Computed values

Ca₄PdIn [C2/c] | DFT (r2SCAN) | magnitude of CQ(In): 127 MHz | maximum indium nuclear quadrupole resonance (NQR) frequency: 20.1 MHz
Li₃CeS₃ [R3̄] | DFT (r2SCAN) | magnitude of CQ(S): 2.48 MHz | maximum sulfur nuclear quadrupole resonance (NQR) frequency: 1.28 MHz
MnScInTe₃ [Pnma] | r2SCAN+rVV10 | magnitude of CQ(Sc): 1.80 MHz | maximum scandium nuclear quadrupole resonance (NQR) frequency: 0.364 MHz | electric field gradient Vzz at In: 4.68 ×10²¹ V/m² | In quadrupolar asymmetry parameter ηQ: 0.04 | magnitude of CQ(In): 87.4 MHz | maximum indium nuclear quadrupole resonance (NQR) frequency: 14.6 MHz
BaCuSi₂ [Pmmn] | DFT (r2SCAN) | magnitude of CQ(Cu): 4.60 MHz | maximum copper nuclear quadrupole resonance (NQR) frequency: 2.31 MHz | electric field gradient Vzz at Si: -1.75 ×10²¹ V/m² | Si quadrupolar asymmetry parameter ηQ: 0.48
Ta₂V₃Cr [R3̄m] | DFT (r2SCAN) | magnitude of CQ(V): 3.28 MHz | maximum vanadium nuclear quadrupole resonance (NQR) frequency: 0.699 MHz | electric field gradient Vzz at Cr: 2.80 ×10²¹ V/m² | Cr quadrupolar asymmetry parameter ηQ: 0.00 | magnitude of CQ(Cr): 10.2 MHz | maximum chromium nuclear quadrupole resonance (NQR) frequency: 5.08 MHz
VCuZn [I4mm] | DFT (r2SCAN) | magnitude of CQ(Cu): 1.09 MHz | maximum copper nuclear quadrupole resonance (NQR) frequency: 0.551 MHz | electric field gradient Vzz at Zn: -1.67 ×10²¹ V/m² | Zn quadrupolar asymmetry parameter ηQ: 0.02 | magnitude of CQ(Zn): 4.94 MHz | maximum zinc nuclear quadrupole resonance (NQR) frequency: 1.48 MHz
TaNb₁₄Sb [P4/mmm] | DFT (r2SCAN) | magnitude of CQ(Sb): 6.42 MHz | maximum antimony nuclear quadrupole resonance (NQR) frequency: 1.93 MHz
Ti2Au6Al [P42/mnm] | DFT (r2SCAN) | magnitude of CQ(Al): 3.05 MHz | maximum aluminum nuclear quadrupole resonance (NQR) frequency: 0.890 MHz
Ca2Cu3AlSi4 [P-4m2] | DFT (r2SCAN) | magnitude of CQ(Al): 4.25 MHz | maximum aluminum nuclear quadrupole resonance (NQR) frequency: 1.27 MHz
Mg₂Ti₂Ir₃ [R3̄m] | DFT (r2SCAN) | magnitude of CQ(Ti): 24.7 MHz | maximum titanium nuclear quadrupole resonance (NQR) frequency: 5.29 MHz
Lu2Cu(SO4)2(TeO3)2 [P-1] | r2SCAN+U | magnitude of CQ(S): 2.75 MHz | maximum sulfur nuclear quadrupole resonance (NQR) frequency: 1.38 MHz
LaSmNBr3 [C2/m] | r2SCAN+rVV10 | magnitude of CQ(N): 0.743 MHz | maximum nitrogen nuclear quadrupole resonance (NQR) frequency: 0.572 MHz
Li₄InSbO₆ [C2] | DFT (r2SCAN) | magnitude of CQ(Sb): 18.9 MHz | maximum antimony nuclear quadrupole resonance (NQR) frequency: 5.12 MHz
Zr₆PdBi₂ [P6̄2m] | DFT (r2SCAN) | magnitude of CQ(Bi): 52.7 MHz | maximum bismuth nuclear quadrupole resonance (NQR) frequency: 8.78 MHz
CuF₂·2H₂O [C2/m] | r2SCAN+U+rVV10 | magnitude of CQ(O): 9.71 MHz | maximum oxygen nuclear quadrupole resonance (NQR) frequency: 2.81 MHz | electric field gradient Vzz at H: 3.30 ×10²¹ V/m² | H quadrupolar asymmetry parameter ηQ: 0.17 | magnitude of CQ(H): 0.228 MHz | maximum hydrogen nuclear quadrupole resonance (NQR) frequency: 0.180 MHz
BaMnRhO₆ [P312] | DFT (r2SCAN) | magnitude of CQ(Mn): 8.59 MHz | maximum manganese nuclear quadrupole resonance (NQR) frequency: 2.58 MHz | electric field gradient Vzz at Rh: 4.33 ×10²¹ V/m² | Rh quadrupolar asymmetry parameter ηQ: 0.00 | electric field gradient Vzz at O: 5.28 ×10²¹ V/m² | O quadrupolar asymmetry parameter ηQ: 0.65